First-principles data

Calculations on intermetallic CsK₃ZnBi₂ (P6₃/mmc, No. 194) with r2SCAN+rVV10 shifted to the HSE06 gap yield an ordinary-ray index of refraction at a wavelength of 589 nm of 2.84 and a nc(589 nm) of 4.19.
Calculations on Li₂S·5H₂O (Cmcm, No. 63) with r2SCAN+rVV10 shifted to the HSE06 gap yield a real part of the refractive index for E ∥ a at 589 nm of 1.71, a n (E ∥ b, λ = 589 nm) of 1.67 and a nc(589 nm) of 1.73.
With r2SCAN+rVV10 shifted to the HSE06 gap, we obtain for Na3Pm2AcS6 (C2/m) a n(589 nm, E ⊥ ab) of 2.24, a n (E ∥ b, λ = 589 nm) of 2.37 and a real part of the refractive index for E ∥ a at 589 nm of 2.37.
With r2SCAN+rVV10 shifted to the HSE06 gap, we obtain for C₁₀H₁₁F₄N₃O₆ (C2, No. 5) an index of refraction at 589 nm approximately perpendicular to the bc-plane of 1.59, a n (E ∥ b, λ = 589 nm) of 1.60 and an index of refraction at 589 nm for light polarized 9° from the c-axis of 1.67.
Calculations on the rhenium bromide ReBr₄ (C2/m, No. 12) with r2SCAN+rVV10 shifted to the HSE06 gap yield a refractive index at 589 nm normal to the bc plane of 2.59, a nc(589 nm) of 4.37 and a n (E ∥ b, λ = 589 nm) of 5.66.
Calculations on Cu₂Ce₂O₂TeSe (P4mm, No. 99) with r2SCAN shifted to the HSE06 gap yield an ordinary-ray index of refraction at a wavelength of 589 nm of 2.76 and a nc(589 nm) of 2.73.
Calculations on the rubidium lanthanum silver sulfide RbLa₂AgS₄ (Cmcm, No. 63) with r2SCAN+rVV10 shifted to the HSE06 gap yield a real part of the refractive index for E ∥ a at 589 nm of 2.48, a n (E ∥ b, λ = 589 nm) of 2.40 and a nc(589 nm) of 2.50.
With r2SCAN shifted to the HSE06 gap, we obtain for Bi4PdO7 (C2/m) an index of refraction at 589 nm almost perpendicular to the ab-plane of 2.61, a n (E ∥ b, λ = 589 nm) of 2.79 and a RI at 589 nm (vibration direction 8° from a) of 2.99.